DFT results

Within HSEsol, AlInO6Sc2 (R3, no. 146) is found to have a computed widest gap near the Fermi level of 5.516 eV and a computed gap between filled and empty levels of 5.516 eV.
The (11-20) facet of ClGePSn (R3m, no. 160) (5.9 Å thick layer) was studied in GGA-PBE, where its computed smallest direct gap equals 0.620 eV.
The (11-20) surface of TaPbSe2 (P-6m2) (3.5 Å film) was studied in r²SCAN (remark: doubtful: it includes the strain energy of another functional's geometry), where its surface energy equals 0.77 J/m².
Within BLYP, a bismuth substitutional on cadmium (next to 4 Te) in CdSeTeZn (P3m1, no. 156) (sublattice concentration 1/8) (remark: doubtful: the moment doesn't fit the electron count, so bands are partly filled on this k-mesh) is found to have a net spin moment of the cell of 0.676 μB and a largest spin moment on one atom of 0.171 μB.
Within PET-OMat-S (machine-learned potential), the (010) facet of CrTaO4 (chromium tantalate) (Cmmm, no. 65) (6.6 Å thick layer) is found to have a surface energy of 0.51 J/m².
Within rSCAN, the (110) facet of ZnTe (zinc telluride) (13.1 Å thick layer) is found to have an electron affinity of 3.52 eV. In the lab, ZnTe (F-43m) shows an electron affinity of 3.5 eV (300 K).
The (11-20) facet of CTiW (P3m1, no. 156) (6.0 Å thick layer) was studied in GGA-PBE, where its mean distance to the nearest neighbour equals 2.060 Å, its distance between the film's outermost nuclei equals 4.598 Å and its shortest distance between two atoms equals 1.999 Å.
Within vdW-DF-cx, AgLiP2Y (P2/m, no. 10) is found to have a density of states within about 0.4 eV of the Fermi level of 0.333 states/eV per atom.
The (11-20) surface of YScInN3 (P3m1) (8.4 Å film) was studied in GGA-PBE, where its computed band gap equals 0.77 eV.
A lanthanum substitutional in hcp yttrium (sublattice concentration 1/36) was studied in revTPSS, where its density of states within about 0.4 eV of the Fermi level equals 1.660 states/eV per atom.
Within MEAM (force field), the (10-11) surface of PdNi (R-3m) (9.3 Å film) is found to have a surface energy of 1.49 J/m².
Within PET-OMAD-S (machine-learned potential), a chlorine substitutional on tellurium (site 4 of 5) in ordered Mg0.4Zn0.6Te (R3m, no. 160) (sublattice concentration 1/20) is found to have a substitution energy of -0.71 eV.
Within PET-OMAD-S (machine-learned potential), the (11-20) facet of WC-type zirconium monotelluride (15.2 Å thick layer) is found to have a surface energy of 1.12 J/m².
A (101)-oriented slab of ZnGa2S4 (zinc thiogallate) (thickness ≈ 9 Å, indices referred to the ordered cell, Te substituted for the outermost S) was studied in GGA-PBE, where its ionization energy equals 5.35 eV.
Within GGA-PBEsol, ordered Si2.5Ge1.5C (Imm2, no. 44) is found to have a formation energy of 0.21 eV per atom.
Within optB88-vdW, PdPtSe2Te2 (Pm, no. 6) is found to have a formation energy of -0.29 eV per atom.